First-principles data

compound & space group & case & functional & remark & substitution energy E$_{sub}$ [eV] \\
\hline
BaPdAg2In4 & R-3m & Cu substituting for Pd, 1 in 4 & hybrid DFT (HSE06) & - & 1.46 \\
Ge3 Mg8 Si1 & Pm$\bar{3}$m & Bi substitutional on Ge, 1 in 6 & WC & doubtful: it includes the strain energy of another functional's geometry & 0.49 \\
Co3 La2 Ru1 & P6$_{3}$/mmc & Ir substitutional on Ru, 1 in 6 & PET-OMat-S (machine-learned potential) & - & -0.98 \\
Ag2CdSiS3Se & Cm & Sb substituting for Se, 1 in 4 & SevenNet-l3i5 (machine-learned potential) & - & 1.31 \\
Al1 Ga1 Pt2 Zr2 & P$\bar{6}$m2 & Si substitutional on Ga, 1 in 6 & hybrid DFT (HSE06) & - & -0.21 \\
Ba1 Ge3 Ir1 & I4mm & Ga substitutional on Ge (4-fold site), 1 in 15 & PET-OMat-S (machine-learned potential) & - & 0.01 \\
NiAs-type SnCu & P63/mmc & Ni substituting for Cu, 1 in 16 & MACE-MPA-0 (machine-learned potential) & - & -0.50 \\
Al2 As7 Ga6 Sb1 & Pmm2 & Se substitutional on As (site 3 of 4), 1 in 14 & PET-MAD-S 1.6 (machine-learned potential) & - & -0.17 \\
Bi3SbSeTe5 & R3m & I substituting for Se, 1 in 4 & PBEsol+D3(BJ) & doubtful: it includes the strain energy of another functional's geometry & 0.12 \\
Si2 Ta2 V1 & P4/mbm & Hf substitutional on vanadium, 1 in 6 & revTPSS & doubtful: it includes the strain energy of another functional's geometry & -0.14 \\
InGa3P3Sb & Pm & Cd substituting for In, 1 in 4 & WC & doubtful: it includes the strain energy of another functional's geometry & 0.56 \\
Pb3SSeTe & C2/m & F substituting for S, 1 in 6 & optPBE-vdW & doubtful: it includes the strain energy of another functional's geometry & -1.63 \\